DFT results

[r²SCAN+rVV10] Tl5UTe4 in #12: mean Bader charge (Tl) = 0.37 e, mean Bader charge (U) = 1.72 e, mean Bader charge (Te) = -0.90 e
[r2SCAN] Hf3Nb2Ga3 in #193: mean Bader charge (Hf) = 1.14 e, mean Bader charge (Nb) = 0.54 e, mean Bader charge (Ga) = -1.50 e
[r2SCAN] ScNb2Si2 in #127: mean Bader charge (Sc) = 1.43 e, mean Bader charge (Nb) = 0.57 e, mean Bader charge (Si) = -1.28 e
[r2SCAN] Sr3Cu2In3 in #12: mean Bader charge (Sr) = 1.31 e, mean Bader charge (Cu) = -0.65 e, mean Bader charge (In) = -0.88 e
[r²SCAN+rVV10] Tl4Y3BiSe8 in #166: mean Bader charge (Tl) = 0.57 e, mean Bader charge (Y) = 1.95 e, mean Bader charge (Bi) = 1.18 e, mean Bader charge (Se) = -1.17 e
[r²SCAN+rVV10] La5BiSb4 in #166: mean Bader charge (La) = 1.59 e, mean Bader charge (Bi) = -1.53 e, mean Bader charge (Sb) = -1.61 e
[r2SCAN] La3Ag5Zn6 in #71: mean Bader charge (La) = 1.47 e, mean Bader charge (Ag) = -0.73 e, mean Bader charge (Zn) = -0.13 e
[r2SCAN] Ba5Sr in #8: mean Bader charge (Ba) = 0.17 e, mean Bader charge (Sr) = -0.47 e
[r2SCAN] VMoIr6 in #187: mean Bader charge (V) = 1.40 e, mean Bader charge (Mo) = 1.21 e, mean Bader charge (Ir) = -0.43 e
[r2SCAN] Nb2PtBe2 in #127: mean Bader charge (Nb) = 0.93 e, mean Bader charge (Pt) = -3.11 e
[r2SCAN] CaEuP2O7 in #2: mean Bader charge (Ca) = 1.66 e, mean Bader charge (Eu) = 1.68 e, mean Bader charge (P) = 3.87 e, mean Bader charge (O) = -1.58 e
[r2SCAN] TmPd2Si in #62: mean Bader charge (Tm) = 1.70 e, mean Bader charge (Pd) = -0.89 e, mean Bader charge (Si) = 0.08 e